First-principles data

Within r2SCAN+rVV10, atomic N adsorbed on α-cristobalite SiO2(101) with 4.9 F per nm² (coverage of 0.61 nm⁻²) (remark: at best metastable, as a reacted form is lower in r2SCAN+rVV10; a bond of the surface opens) is found to have an E_def,surf of 4.26 eV, a ΔE_int of the deformed adsorbate and slab of -4.46 eV, a nonlocal correlation contribution to the adsorption energy (dispersion) of -0.10 eV, a change in zero-point vibrational energy on adsorption of 0.11 eV and a maximum adsorbate vibrational wavenumber (harmonic approximation) of 1075 1/cm.
SiBr4 precursor or reactant on an unpassivated α-Al2O3(0001) surface (0.73 intact molecules per nm²) was studied in r2SCAN+rVV10 (remark: at best metastable, as a reacted form is lower in r2SCAN+rVV10), where its E_def,surf equals 0.08 eV, its distortion energy of the adsorbate, E_dist,ads equals 0.04 eV, its ΔE_int of the deformed adsorbate and slab equals -0.93 eV, its nonlocal correlation contribution to the adsorption energy (dispersion) equals -0.43 eV, its change in zero-point vibrational energy on adsorption equals 0.01 eV and its maximum adsorbate vibrational wavenumber (harmonic approximation) equals 476 1/cm.
Ta(NMe2)5 adsorbed on Si(110), with one H on each top Si atom (0.80 intact molecules per nm²) was studied in r2SCAN+rVV10, where its E_def,surf equals 0.01 eV, its distortion energy of the adsorbate, E_dist,ads equals 0.06 eV, its ΔE_int of the deformed adsorbate and slab equals -0.68 eV and its nonlocal correlation contribution to the adsorption energy (dispersion) equals -0.55 eV.
trifluoroacetylacetone (enol) adsorbed on amorphous HfO2 with 6.7 OH per nm² (0.84 intact molecules per nm²) was studied in r2SCAN+rVV10 (remark: one small patch, and a learned potential made the glass; at best metastable, as a reacted form is lower in r2SCAN+rVV10), where its E_def,surf equals 0.30 eV, its distortion energy of the adsorbate, E_dist,ads equals 0.55 eV, its ΔE_int of the deformed adsorbate and slab equals -2.17 eV and its nonlocal correlation contribution to the adsorption energy (dispersion) equals -0.61 eV.